Formula	System	Theory	Shortest Pb–ligand bond distance among the carboxyl O donors [Å]	Largest distance from Pb to a coordinated carboxyl O atom [Å]	Bond length R(Pb–OH₂) [Å]
aqueous [Pb(C3H2O4)2(H2O)]²⁻ ion	distorted seesaw, singlet, ligand bound by 3 carboxyl O; ligand, in any protonation state: malonate	B3LYP-D4/C-PCM with no outer waters	2.379	2.444	2.690